When the reaction MoO2Cl2 → MoO2Cl* + Cl* on bare amorphous HfO₂ substrate (1.19 nm² supercell, gas pressure 10 Pa) is calculated with transition-state theory on HSE06-D3(BJ)//r2SCAN+rVV10 (remark: r2SCAN+rVV10 missed its lab check on sticking probabilities; no saddle was found; one patch of a glass that a learned potential made; the path is probably at a poor site; the product can fall back, so it assumes a further step that takes 1 s), the log10 of the net rate per site in s⁻¹, ignoring competing reactions (150 °C) is -2.1, the log10 of the net rate per site in s⁻¹, ignoring competing reactions (250 °C) is -1.6, the log10 of the net rate per site in s⁻¹, ignoring competing reactions (350 °C) is -1.2 and the log10 of the net rate per site in s⁻¹, ignoring competing reactions (450 °C) is -0.9.
When the reaction Mo(C6H6)2 → C12H11Mo* + H* (by C-H scission) at a full inhibitor layer of bis(dimethylamino)dimethylsilane (bound by SiMe2(NMe2)2 → SiC6H17N2* + ½ H2; 2.0 per nm²), less one molecule per cell, on bare Mo(110) (1.54 nm² cell, gas at 10 Pa) is calculated with transition-state theory on r2SCAN+rVV10 (remark: not checked against measurements; a structure isn't fully relaxed; an unconfirmed saddle; assumes that the H is carried off; its electronic state is in doubt; the inhibitors move aside, over an unknown barrier; with estimated vibrations), the log10 of the net rate per site in s⁻¹, ignoring competing reactions (150 °C) is 4.2, the log10 of the net rate per site in s⁻¹, ignoring competing reactions (250 °C) is 4.2 and the log10 of the net rate per site in s⁻¹, ignoring competing reactions (350 °C) is 4.1.
When the reaction Ru(EtCp)2 → C14H17Ru* + H* (by C-H scission; Ru(EtCp)2 = bis(ethylcyclopentadienyl)ruthenium) at a full inhibitor layer of trichloro(propyl)silane (bound by Si(nPr)Cl3 → SiC3H7Cl* + 2 Cl*; 1.3 per nm²) on clean (0001) facet of Ru (1.57 nm² supercell, gas pressure 10 Pa) is calculated with transition-state theory on r2SCAN+rVV10 (remark: not checked against measurements; from a constrained structure, not a true saddle; the inhibitors move aside, over an unknown barrier; with estimated vibrations), the log10 of the net rate per site in s⁻¹, ignoring competing reactions (150 °C) is 3.4, the log10 of the net rate per site in s⁻¹, ignoring competing reactions (250 °C) is 4.1 and the log10 of the net rate per site in s⁻¹, ignoring competing reactions (350 °C) is 4.1.
We ran transition-state theory on rev-vdW-DF2//r2SCAN+rVV10 on the reaction [C2H5S]* + HfCl4 → Cl* + [C2H5S]HfCl3 at a full inhibitor layer of diethyl disulfide (bound by Et2S2 → 2 C2H5S*; 2.7 per nm²) on clean (110) facet of W (1.48 nm² supercell, gas pressure 10 Pa) (remark: not checked against measurements; from a constrained structure, not a true saddle; with estimated vibrations) and found that its log10 of the net rate per site in s⁻¹, ignoring competing reactions (150 °C) is -5.5, its log10 of the net rate per site in s⁻¹, ignoring competing reactions (250 °C) is -4.1 and its log10 of the net rate per site in s⁻¹, ignoring competing reactions (350 °C) is -3.5.